PBE0 run on tetragonal BaO2 finished: electronic dielectric constant = 3.21, wavenumber of the lowest optical phonon at the Γ point = 159 1/cm, highest zone-centre phonon wavenumber with the longitudinal-optical (LO) correction = 962 1/cm
r²SCANh run on NaGaO2 [R-3m] finished: electronic dielectric constant = 3.19, wavenumber of the lowest optical phonon at the Γ point = 180 1/cm, highest zone-centre phonon wavenumber with the longitudinal-optical (LO) correction = 645 1/cm
DFT (r2SCAN) run on Ba1 N8 Si6 [Imm2] finished: electronic dielectric constant = 4.43, wavenumber of the softest optical phonon = 94 1/cm, highest zone-centre phonon wavenumber with the longitudinal-optical (LO) correction = 1191 1/cm, reciprocal effective permittivity for polarons (1/ε∞ − 1/ε0) = 0.1322
DFT (r2SCAN) run on MgHfO3 [R-3] finished: electronic dielectric constant = 3.71, wavenumber of the lowest optical phonon at the Γ point = 131 1/cm, highest zone-centre phonon wavenumber with the longitudinal-optical (LO) correction = 718 1/cm, mean infrared-active phonon frequency = 317 1/cm
r²SCANh run on Al2 S4 Sr1 [Fddd] finished: electronic dielectric constant = 4.15, wavenumber of the lowest optical phonon at the Γ point = 70 1/cm, highest zone-centre phonon wavenumber with the longitudinal-optical (LO) correction = 532 1/cm
HSE06, on the structure from r²SCAN run on Gd2Mo3O12 [P-421m] finished: electronic dielectric constant = 3.13
hybrid DFT (HSE06) run on Hg2 O4 Si1 [Pnma] finished: electronic dielectric constant = 3.62, wavenumber of the lowest optical phonon at the Γ point = 24 1/cm, highest zone-centre phonon wavenumber with the longitudinal-optical (LO) correction = 967 1/cm
HSE06, on the structure from r²SCAN+U run on Cu1 Li4 Ni3 O16 P4 [Pm] finished: electronic dielectric constant = 3.01